{"formula": "AgCdInS3", "sg": "Cc", "xc": "HSE", "calculated band gap [eV]": 1.68}
{"formula": "La2InTe", "sg": "Cmcm", "case": "neutral Te vacancy, Te-rich", "xc": "r2SCAN+rVV10", "formation energy [eV]": 4.77}
{"formula": "Ag2HgSnTe2S2", "sg": "C2", "case": "(100)-oriented surface", "xc": "the study of adsorption in HSE06+D4 (starting from r2SCAN+rVV10's structures)", "adsorption energy of CO by HSE06+D4 [eV]": -0.19}
{"formula": "InGeSe3", "sg": "R-3", "xc": "r²SCAN", "net magnetic moment [μB per atom]": 0.00}
{"formula": "ordered MgTe0.5S0.5", "sg": "I-42d", "xc": "r2SCAN+rVV10", "binding energy of a hydrogen-like donor [meV]": 70.3, "orbital radius of a hydrogen-like donor [Å]": 14.5, "static permittivity that screens a point charge": 7.1}
{"formula": "CaZr2N3", "sg": "Pnma", "case": "(010)-oriented surface", "xc": "r²SCAN", "work function [eV]": 1.99}
{"formula": "Ag2MoO4", "sg": "P-1", "xc": "the study of doping limits (r2SCAN, against HSE06's band edges)", "n-type doping limit below the conduction-band bottom [eV]": 1.00, "p-type doping limit above the valence-band top [eV]": 0.96}
{"formula": "Th2Ni5B4", "sg": "C2/m", "xc": "r²SCAN", "shear modulus [GPa]": 73, "Young's modulus [GPa]": 191}
{"formula": "NaBeMnF5", "sg": "P-1", "case": "neutral Mn vacancy, Mn-rich", "xc": "r2SCAN+U", "formation energy [eV]": 5.02}
{"formula": "Dy2Se3", "sg": "Fddd", "xc": "r²SCAN", "volume [Å³ per atom]": 28.9}
{"formula": "Mg7In8ReF40", "sg": "P-1", "xc": "HSE", "calculated band gap [eV]": 0.00}
{"formula": "Th3Pb", "sg": "Pm-3m", "xc": "r²SCAN", "remark": "with spin-orbit coupling", "energy above competing phases [meV/atom]": 89}
{"formula": "CdBeS2", "sg": "Pna21", "xc": "r2SCAN+rVV10", "volume [Å³ per atom]": 18.9}
{"formula": "Fe4Ni5Zn", "sg": "C2/m", "xc": "r²SCAN", "mean surface energy of the equilibrium shape [J/m²]": 2.21, "flatness of the equilibrium shape": 1.02, "elongation of the equilibrium shape": 1.01, "sphericity of the equilibrium shape": 0.94, "formation energy of a 5 nm particle [eV per atom]": 0.098}
{"formula": "Gd3CuO6", "sg": "P-1", "case": "(1-10)-oriented surface", "xc": "r²SCAN", "surface energy [J/m²]": 0.90}
{"formula": "Mg3Pd4In2", "sg": "P-3m1", "xc": "r2SCAN+rVV10", "bulk modulus [GPa]": 110}